Calculated properties

At the r2SCAN with HSE06 band edges + a polaron self-interaction correction level, a Gd_Hf center in ordered Hf0.5Zr0.5O2 (P21) (an ordered alloy) (remark: a charge may not be stable; such peaks were too low in GaN; this method missed its lab check on levels) shows an emission peak energy for radiative electron capture in charge state 0 of 3.85 eV. According to r2SCAN with HSE06 band edges, a Ru_i center in orthorhombic ordered Mg0.5Zn0.5O (Pmc21) (an ordered alloy) (remark: a lower state may be missing; an unsure finite-size correction; such peaks were too low in GaN) has an emission peak energy for radiative electron capture in charge state +3 of 1.73 eV. According to r2SCAN+rVV10 with HSE06 band edges, P on Se's site in MgZnSe2 (P-4m2) (an ordered alloy) (remark: such peaks were too low in GaN; this method missed its lab check on levels) has an emission peak energy for radiative electron capture in charge state 0 of 1.49 eV. At the r2SCAN+rVV10 with HSE06 band edges level, interstitial Pt in cristobalite-like GeSe2 (I-42d) (remark: a lower state may be missing; such peaks were too low in GaN) shows an Eem (radiative h⁺ capture, initial charge -2) of 1.22 eV. At the r2SCAN with HSE06 band edges level, an Ar_i center in cubic ordered Ga0.75Al0.25P (P-43m) (an ordered alloy) (remark: the carriers may be the host's own; a lower state may be missing; such peaks were too low in GaN) shows an emission peak energy for radiative electron capture in charge state +2 of 0.64 eV. At the r2SCAN with HSE06 band edges level, Re on Cu's site in Cu2O (Pn-3m) (remark: such peaks were too low in GaN) shows an Eem (radiative h⁺ capture, initial charge 0) of 1.13 eV. At the r2SCAN with HSE06 band edges level, a Ru_Zr center in orthorhombic perovskite lead zirconium oxide (Pbam) (remark: such peaks were too low in GaN) shows an emission peak energy for radiative electron capture in charge state +1 of 1.38 eV. At the r2SCAN with HSE06 band edges level, Ge on Zn's site in Zn4SeS3 (P-43m) (an ordered alloy) (remark: a charge may not be stable; such peaks were too low in GaN) shows an emission peak energy for radiative electron capture in charge state +1 of 1.06 eV. At the r2SCAN with HSE06 band edges level, a Ta_C center in orthorhombic silicon carbodiimide nitride (Aea2) (remark: a charge may not be stable; such peaks were too low in GaN; this method missed its lab check on levels) shows an Eem (radiative h⁺ capture, initial charge 0) of 1.44 eV. According to r2SCAN+rVV10 with HSE06 band edges, a Ta_i center in hexagonal molybdenum(IV) telluride (remark: a lower state may be missing; not converged with the cell's size; such peaks were too low in GaN) has an emission peak energy for radiative electron capture in charge state +1 of 0.69 eV. At the r2SCAN with HSE06 band edges level, Ru on Al's site in GaAl3P4 (P-43m) (an ordered alloy) (remark: such peaks were too low in GaN) shows an Eem (radiative h⁺ capture, initial charge 0) of 0.96 eV. According to r2SCAN with HSE06 band edges, a Nb_Ga center in monoclinic ordered Ga0.125Al0.875N (Cm) (an ordered alloy) (remark: such peaks were too low in GaN) has an Eem (radiative h⁺ capture, initial charge +1) of 2.03 eV. According to r2SCAN with HSE06 band edges, interstitial Fe in zinc-blende CdS (F-43m) (remark: a lower state may be missing; such peaks were too low in GaN) has an Eem (radiative h⁺ capture, initial charge +1) of 0.65 eV. According to r2SCAN+rVV10 with HSE06 band edges, a Cr_Ge center in triclinic ordered GeSe0.75S0.25 (P-1) (an ordered alloy, on the 2i site with 1 S + 2 Se neighbours at a mean 2.53 Å) (remark: such peaks were too low in GaN; this method missed its lab check on levels) has an Eem (radiative h⁺ capture, initial charge -1) of 0.92 eV. At the r2SCAN with HSE06 band edges level, a Mn_Si center in zircon-type ZrSiO4 (remark: such peaks were too low in GaN; this method missed its lab check on levels) shows an Eem (radiative h⁺ capture, initial charge -1) of 2.07 eV.